Simulation summary

Compound	Symmetry	Case	Functional	Remark	Result
tetragonal MoSi$_2$	I4/mmm	tin impurity atoms dissolved, rich conditions defined by equilibrium with the elemental solids or by vacancy formation energies falling to zero, other intermetallic or compound phases disregarded	r2SCAN	this method missed its lab check; may not be converged with the cell's size; this route is in doubt	Mo-rich equilibrium activation enthalpy of diffusion via V_Si, with its most stable site as the zero of energy 2.01 eV; activation energy for Si-vacancy-mediated diffusion at equilibrium under Si-rich conditions, referenced to the most stable site 2.71 eV
TaSi2	P6222	dissolved Na, rich limits set by the pure elements or spontaneous vacancies, ignoring other compounds	r2SCAN	this method missed its lab check	Ta-rich equilibrium activation enthalpy of diffusion via V_Si, with its most stable site as the zero of energy 2.26 eV; activation energy for Si-vacancy-mediated diffusion at equilibrium under Si-rich conditions, referenced to the most stable site 3.48 eV
orthorhombic NiSi	Pnma	sodium impurity atoms dissolved, rich conditions defined by equilibrium with the elemental solids or by vacancy formation energies falling to zero, other intermetallic or compound phases disregarded	optB86b-vdW on r2SCAN geometries	the same calculation in r2SCAN missed its lab check	Ni-rich equilibrium activation enthalpy of diffusion via V_Si, with its most stable site as the zero of energy 2.18 eV; activation energy for Si-vacancy-mediated diffusion at equilibrium under Si-rich conditions, referenced to the most stable site 3.17 eV
orthorhombic TiSi$_2$	Fddd	silver impurity atoms dissolved, rich conditions defined by equilibrium with the elemental solids or by vacancy formation energies falling to zero, other intermetallic or compound phases disregarded	RPBE on r2SCAN geometries	the same calculation in r2SCAN missed its lab check	Ti-rich equilibrium activation enthalpy of diffusion via V_Si, with its most stable site as the zero of energy 2.00 eV; activation energy for Si-vacancy-mediated diffusion at equilibrium under Si-rich conditions, referenced to the most stable site 3.16 eV
cubic CoSi$_2$	Fm$\bar{3}$m	lithium impurity atoms dissolved, rich conditions defined by equilibrium with the elemental solids or by vacancy formation energies falling to zero, other intermetallic or compound phases disregarded	PBEsol on r2SCAN geometries	the same calculation in r2SCAN missed its lab check; this route is in doubt	Co-rich equilibrium activation enthalpy of diffusion via V_Si, with its most stable site as the zero of energy 4.24 eV; activation energy for Si-vacancy-mediated diffusion at equilibrium under Si-rich conditions, referenced to the most stable site 5.97 eV